Simulation summary

Formula	Symmetry	System	Functional	Remark	Result
Sc-Ni-In compound Sc4NiIn3	No. 123	spins ferromagnetic	PBEsol	-	DOS near E_F (about ±0.4 eV) 0.757 states/eV per atom; highest spin magnetic moment among all atomic sites 0.000 Bohr magnetons
indium chromium nickel selenide (InCr4NiSe8)	No. 216	+0.75% uniaxial strain along [001]	r2SCAN	doubtful: the run may have ended in a false, metastable or unconverged electronic or spin state	DOS near E_F (about ±0.4 eV) 0.279 states/eV per atom; ΔE vs. the undeformed cell -1.382 meV per atom
Fe-Co-Ga compound Fe2Co3Ga	No. 164	+3% biaxial strain in the (0001) plane	TM	-	DOS near E_F (about ±0.4 eV) 0.388 states/eV per atom; spin polarization around the Fermi energy -6.96 %; highest spin magnetic moment among all atomic sites 2.874 Bohr magnetons
chromium tin silicide (Cr6SnSi)	No. 147	-	r2SCAN	doubtful	DOS near E_F (about ±0.4 eV) 0.778 states/eV per atom; total energy with respect to the Pm-3-ordered phase -18.43 meV per atom
Ir-Ga compound Ir2Ga5	No. 15	-	HSE06	-	DOS near E_F (about ±0.4 eV) 0.133 states/eV per atom
lanthanum titanium aluminum oxide (La3TiAl2O9)	No. 164	-	r2SCAN	-	DOS near E_F (about ±0.4 eV) 0.234 states/eV per atom; spin polarization around the Fermi energy 81.45 %; highest spin magnetic moment among all atomic sites 0.705 Bohr magnetons
Sc2SiTe5Y3	No. 12	+0.8% biaxial strain in the (010) plane	N12	-	DOS near E_F (about ±0.4 eV) 0.328 states/eV per atom
Ti-Co-Ni compound Ti5Co6Ni	No. 71	-	LDA	-	DOS near E_F (about ±0.4 eV) 0.823 states/eV per atom
Ta-Nb-Mo compound Ta3NbMo2	No. 139	+1% biaxial strain in the (001) plane	PBEsol	-	DOS near E_F (about ±0.4 eV) 0.984 states/eV per atom; ΔE vs. the undeformed cell 3.056 meV per atom; average in-plane stress (σ_xx + σ_yy)/2 (tensile > 0) 3.018 GPa
barium iron platinum phosphide (BaFePtP2)	No. 22	-4.5% uniaxial strain along [110]	r2SCAN	-	DOS near E_F (about ±0.4 eV) 0.590 states/eV per atom; highest spin magnetic moment among all atomic sites 2.295 Bohr magnetons
Cu2CdSnSe4	C2	-	rev-vdW-DF2	-	DOS near E_F (about ±0.4 eV) 0.472 states/eV per atom
iron tin silicide (Fe4Sn5Si3)	No. 5	on the lattice of Fe4Si3Ge5	PBEsol	doubtful: the average over energy may be far from the value at the Fermi level itself, and can even change the other way	DOS near E_F (about ±0.4 eV) 0.380 states/eV per atom
Ge14PbSi	No. 156	-	optB88-vdW	-	DOS near E_F (about ±0.4 eV) 0.115 states/eV per atom
AsBi3Sb2Y6	No. 5	+1.5% uniaxial strain along [100]	r2SCAN	-	DOS near E_F (about ±0.4 eV) 0.127 states/eV per atom; ΔE vs. the undeformed cell 1.695 meV per atom; uniaxial normal stress (compression negative) 1.260 GPa
Fe-Mn-Pd-Ni compound Fe6Mn3PdNi2	No. 123	on the lattice of Fe6Pt3PdNi2	HSE06	-	DOS near E_F (about ±0.4 eV) 0.436 states/eV per atom; spin polarization around the Fermi energy -53.13 %; highest spin magnetic moment among all atomic sites 3.774 Bohr magnetons
Ag3O4Sb	No. 15	-	WC	-	DOS near E_F (about ±0.4 eV) 0.284 states/eV per atom